Relaxed structures from a DFT study of these cases, among others:
- MoO2Cl2 adsorbed on a full inhibitor layer of 3-hexyne (bound by hexyne + H* → C6H11*; 2.8 per nm²) on wurtzite CoO(0001) with 5.7 bridging OH per nm² (a model of cobalt's native oxide)
- the reaction O-[C6H11]* + MoO2Cl2 → O-MoOCl2(O[C6H11])* at a full inhibitor layer of 3-hexyne (bound by hexyne + H* → C6H11*; 2.8 per nm²) on wurtzite CoO(0001) with 5.7 bridging OH per nm² (a model of cobalt's native oxide)
- the reaction O-H* + MoO2Cl2 → O-MoO2Cl* + HCl at a full inhibitor layer of 3-hexyne (bound by hexyne + H* → C6H11*; 2.8 per nm²) on wurtzite CoO(0001) with 5.7 bridging OH per nm² (a model of cobalt's native oxide)
- the reaction MoO2Cl2 → MoO2Cl* + Cl* at a full inhibitor layer of 3-hexyne (bound by hexyne + H* → C6H11*; 2.8 per nm²) on wurtzite CoO(0001) with 5.7 bridging OH per nm² (a model of cobalt's native oxide)
- MoO2Cl2 adsorbed on a full inhibitor layer of 3-hexyne (bound by hexyne + H* → C6H11*; 2.8 per nm²), less one molecule per cell, on wurtzite CoO(0001) with 5.7 bridging OH per nm² (a model of cobalt's native oxide)
- the reaction O-H* + MoO2Cl2 → O-MoO2Cl* + HCl at a full inhibitor layer of 3-hexyne (bound by hexyne + H* → C6H11*; 2.8 per nm²), less one molecule per cell, on wurtzite CoO(0001) with 5.7 bridging OH per nm² (a model of cobalt's native oxide)
- the reaction O-[C6H11]* + MoO2Cl2 → O-MoOCl2(O[C6H11])* at a full inhibitor layer of 3-hexyne (bound by hexyne + H* → C6H11*; 2.8 per nm²), less one molecule per cell, on wurtzite CoO(0001) with 5.7 bridging OH per nm² (a model of cobalt's native oxide)
- the reaction MoO2Cl2 → MoO2Cl* + Cl* at a full inhibitor layer of 3-hexyne (bound by hexyne + H* → C6H11*; 2.8 per nm²), less one molecule per cell, on wurtzite CoO(0001) with 5.7 bridging OH per nm² (a model of cobalt's native oxide)

They can include metastable forms and reference structures, such as a clean host or a free molecule. Learned potentials proposed many of the starting structures, and made any amorphous part.

A slab (C18Co48H46O56), relaxed in r2SCAN+rVV10 with the first 40 atoms held:
168
Lattice="12.7368 0 0 -6.3684 11.0304 0 0 0 27.5" pbc="T T F"
H 1.754 0.906 6
H 8.122 0.905 6.001
H 0.161 3.662 6
H 6.529 3.664 6.001
H -1.429 6.42 6.001
H 4.937 6.42 6
H -3.023 9.176 6.001
H 3.343 9.177 6.001
O 1.616 0.841 6.953
O 7.983 0.842 6.953
O 4.662 0.851 7.036
O 11.029 0.853 7.035
O 0.023 3.599 6.952
O 3.07 3.609 7.035
O 6.391 3.6 6.953
O 9.437 3.61 7.036
O -1.568 6.356 6.953
O 1.477 6.366 7.035
O 4.799 6.357 6.953
O 7.845 6.368 7.035
O -3.161 9.113 6.953
O -0.115 9.124 7.035
O 3.206 9.114 6.953
O 6.253 9.125 7.036
Co -0.131 1.685 7.573
Co 6.237 1.686 7.574
Co -1.722 4.443 7.574
Co 4.645 4.444 7.574
Co -3.314 7.199 7.574
Co 3.053 7.201 7.574
Co -4.906 9.958 7.574
Co 1.461 9.959 7.574
Co 3.227 1.888 7.74
Co 9.595 1.89 7.74
Co 1.635 4.645 7.739
Co 8.002 4.647 7.74
Co 0.044 7.403 7.741
Co 6.411 7.405 7.739
Co -1.549 10.16 7.74
Co 4.818 10.162 7.739
O -0.066 1.849 9.516
O 6.333 1.821 9.527
O 4.75 4.538 9.513
O -1.645 4.607 9.515
O 3.152 7.338 9.526
O -3.245 7.352 9.52
O -4.81 10.122 9.505
O 1.563 10.052 9.514
O 3.218 1.838 9.695
O 9.541 1.883 9.696
O 1.618 4.621 9.694
O 7.956 4.635 9.713
O 0.032 7.355 9.7
O 6.372 7.387 9.694
O -1.546 10.127 9.698
O 4.78 10.161 9.707
Co 1.548 0.942 10.116
Co 7.923 0.869 10.118
Co -0.036 3.701 10.132
Co 4.744 6.387 10.11
Co -1.631 6.454 10.144
Co -3.204 9.207 10.121
Co 6.337 3.649 10.202
Co 3.158 9.17 10.185
Co 6.379 9.238 10.344
Co 4.796 0.929 10.413
Co 11.127 0.98 10.383
Co 3.191 3.682 10.383
Co 9.552 3.725 10.377
Co 1.612 6.451 10.422
Co 7.952 6.48 10.396
Co 0.021 9.19 10.412
O 7.989 0.665 12.02
O 1.505 0.884 12.035
O 4.821 6.188 12.014
O -3.225 9.168 12.038
O 6.392 3.546 12.144
O -0.057 3.646 12.05
O -1.662 6.409 12.065
O 3.251 9.084 12.122
O 3.146 3.65 12.335
O 6.383 9.237 12.327
O 4.794 0.918 12.392
O 11.062 1.024 12.386
O 9.543 3.733 12.372
O 1.639 6.448 12.395
O 7.901 6.506 12.406
O 0.003 9.159 12.375
Co -4.72 10.153 12.745
Co 6.511 1.708 12.82
Co 0.023 1.881 12.776
Co -1.541 4.641 12.776
Co 3.358 7.249 12.803
Co -3.152 7.408 12.782
Co 4.721 10.148 12.845
Co 9.341 1.84 12.874
Co 4.837 4.468 12.85
Co 7.854 4.605 12.9
Co 6.194 7.352 12.853
Co 1.704 9.98 12.875
Co 3.045 1.772 12.979
Co 1.472 4.536 13.028
Co -0.115 7.287 13.047
Co -1.692 10.045 13.022
O 1.409 2.622 14.092
O -0.169 5.421 14.097
O -1.798 8.183 14.108
O -3.387 10.891 14.12
O 7.886 1.947 14.21
O 4.756 7.537 14.183
H 7.796 2.771 14.718
H 4.724 8.38 14.664
H 2.438 8.648 14.703
H 5.199 3.197 14.776
O 7.44 4.565 14.841
O 4.467 10.233 14.804
H 1.345 2.551 15.049
H 2.945 4.317 14.966
C 5.076 4.27 14.983
C 2.163 9.676 14.976
H -0.281 5.393 15.051
H -1.95 8.251 15.055
H -5.062 8.877 15.113
H 0.049 9.406 15.11
C 6.28 4.92 15.305
C 3.285 10.463 15.29
H 0.817 0.292 15.422
C 2.921 0.016 15.468
H 4.948 0.443 15.625
C 3.757 4.673 15.614
H 3.683 5.763 15.61
H 9.976 1.474 15.742
C 0.863 9.791 15.734
H 6.873 6.887 15.775
H 0.633 10.847 15.89
C -5.155 9.328 16.109
C -4.808 10.815 16.052
C 4.02 0.316 16.182
C 9.617 0.582 16.263
C 6.353 6.068 16.274
H 6.553 9.173 16.438
H 8.603 0.795 16.596
H 5.365 6.428 16.554
H -4.484 8.791 16.783
H 1.092 7.982 16.909
H 3.49 3.027 16.993
C 3.499 4.118 17.013
H 1.498 0.217 17.054
H 11.566 0.162 17.107
C 0.846 9.036 17.064
H 8.155 5.326 17.222
C 10.539 0.289 17.45
H 2.535 4.46 17.402
C 7.154 5.647 17.511
H -0.137 9.089 17.541
H 5.532 2.11 17.602
C 4.1 0.479 17.676
H 4.274 4.433 17.717
H 1.582 9.445 17.761
H 6.26 0.532 17.884
H 3.248 1.059 18.048
H 6.671 4.819 18.035
H 3.874 10.406 17.969
C 5.396 1.156 18.116
H 10.511 1.11 18.167
H 7.242 6.482 18.208
H -2.343 10.535 18.179
H 5.399 1.345 19.19

A slab (C18Cl2Co48H46MoO58, net moment 2 μB), relaxed in r2SCAN+rVV10 with the first 40 atoms held:
173
Lattice="12.7368 0 0 -6.3684 11.0304 0 0 0 27.5" pbc="T T F"
H 1.754 0.906 6
H 8.122 0.905 6.001
H 0.161 3.662 6
H 6.529 3.664 6.001
H -1.429 6.42 6.001
H 4.937 6.42 6
H -3.023 9.176 6.001
H 3.343 9.177 6.001
O 1.616 0.841 6.953
O 7.983 0.842 6.953
O 4.662 0.851 7.036
O 11.029 0.853 7.035
O 0.023 3.599 6.952
O 3.07 3.609 7.035
O 6.391 3.6 6.953
O 9.437 3.61 7.036
O -1.568 6.356 6.953
O 1.477 6.366 7.035
O 4.799 6.357 6.953
O 7.845 6.368 7.035
O -3.161 9.113 6.953
O -0.115 9.124 7.035
O 3.206 9.114 6.953
O 6.253 9.125 7.036
Co -0.131 1.685 7.573
Co 6.237 1.686 7.574
Co -1.722 4.443 7.574
Co 4.645 4.444 7.574
Co -3.314 7.199 7.574
Co 3.053 7.201 7.574
Co -4.906 9.958 7.574
Co 1.461 9.959 7.574
Co 3.227 1.888 7.74
Co 9.595 1.89 7.74
Co 1.635 4.645 7.739
Co 8.002 4.647 7.74
Co 0.044 7.403 7.741
Co 6.411 7.405 7.739
Co -1.549 10.16 7.74
Co 4.818 10.162 7.739
O 6.324 1.795 9.535
O -0.056 1.872 9.52
O 4.726 4.538 9.516
O -1.65 4.629 9.513
O -3.232 7.331 9.531
O 3.161 7.345 9.517
O -4.768 10.105 9.513
O 1.579 10.054 9.501
O 3.215 1.824 9.695
O 9.524 1.862 9.681
O 1.592 4.598 9.693
O 7.903 4.63 9.687
O -0.013 7.328 9.69
O 6.346 7.392 9.683
O -1.567 10.099 9.702
O 4.8 10.174 9.702
Co 1.544 0.929 10.13
Co 7.922 0.859 10.131
Co 4.739 6.385 10.123
Co 6.308 3.629 10.193
Co -0.073 3.717 10.182
Co -3.198 9.16 10.217
Co 3.182 9.181 10.174
Co 9.525 3.727 10.292
Co -1.658 6.441 10.265
Co 6.403 9.244 10.337
Co 4.779 0.897 10.422
Co 11.134 0.995 10.372
Co 3.17 3.663 10.387
Co 1.6 6.449 10.372
Co 7.941 6.482 10.372
Co 0.029 9.17 10.366
O 8 0.678 12.017
O 1.474 0.88 12.044
O 4.831 6.194 12.016
O 6.381 3.534 12.141
O -0.129 3.709 12.093
O -3.202 9.085 12.141
O 3.29 9.13 12.102
O 9.493 3.748 12.232
O -1.671 6.385 12.182
O 3.164 3.621 12.34
O 1.713 6.462 12.306
O 7.878 6.489 12.337
O 0.091 9.16 12.281
O 6.402 9.25 12.309
O 4.798 0.885 12.398
O 11.052 1.076 12.366
Co 6.492 1.693 12.807
Co 0.015 1.934 12.785
Co 4.838 4.467 12.826
Co 7.846 4.608 12.833
Co 3.37 7.297 12.772
Co 6.22 7.364 12.84
Co -4.698 10.146 12.77
Co 4.757 10.202 12.811
Co 9.332 1.894 12.856
Co 1.735 9.993 12.899
Co 3.037 1.74 13.019
Co -1.616 4.627 12.989
Co 1.486 4.553 13.002
Co -0.06 7.3 13.027
Co -1.643 9.996 13.038
Co -3.162 7.374 13.074
O 1.404 2.64 14.07
O 0.05 5.515 14.062
O 4.761 7.621 14.129
O -1.451 8.323 14.142
O -3.389 10.901 14.1
O 7.866 1.978 14.167
H 4.733 8.481 14.587
H 5.305 3.309 14.739
H 3.091 4.776 14.699
H 7.803 2.734 14.767
O 10.357 4.091 14.769
H 2.521 8.731 14.764
O 4.557 10.294 14.757
O 7.53 4.649 14.904
O -3.633 6.86 14.939
H 1.286 2.668 15.024
C 5.175 4.365 15.015
H -0.114 5.557 15.015
C 2.253 9.772 14.995
H -1.698 8.138 15.057
H -5.153 8.952 15.279
H 0.164 9.433 15.276
C 3.386 10.567 15.255
H 0.861 0.402 15.434
C 6.339 5.02 15.396
C 2.955 0.067 15.452
H 5.001 0.406 15.517
C 3.809 4.768 15.536
H 10.095 1.6 15.588
Mo 9.479 5.305 15.698
C 0.988 9.914 15.809
H 3.84 5.805 15.872
H 5.72 6.966 15.894
H 0.726 10.971 15.877
C 4.089 0.356 16.112
C -4.766 10.939 16.077
C 9.74 0.737 16.161
H 3.192 2.818 16.25
C -5.16 9.471 16.242
C 6.324 6.181 16.354
H 7.327 6.596 16.424
H 8.732 0.97 16.499
C 3.218 3.852 16.604
H 6.57 9.385 16.656
Cl -1.34 6.213 16.787
H 2.201 4.166 16.854
H -4.458 8.949 16.896
H 1.579 0.407 17.049
H 11.701 0.379 17.014
H 1.36 8.236 17.132
C 1.083 9.291 17.202
H 5.552 2.321 17.324
C 10.678 0.532 17.354
H 3.811 3.866 17.519
C 4.235 0.606 17.586
H 6.393 0.826 17.718
Cl 8.79 4.34 17.702
H 0.125 9.342 17.725
H 4.704 5.893 17.802
C 5.791 5.885 17.763
H 1.835 9.797 17.812
C 5.493 1.407 17.92
H 3.356 1.136 17.969
H 10.653 1.415 17.995
H 4.016 10.697 17.952
H 6.148 4.926 18.136
H -2.102 10.687 18.135
H 6.151 6.658 18.443
H 5.514 1.689 18.974
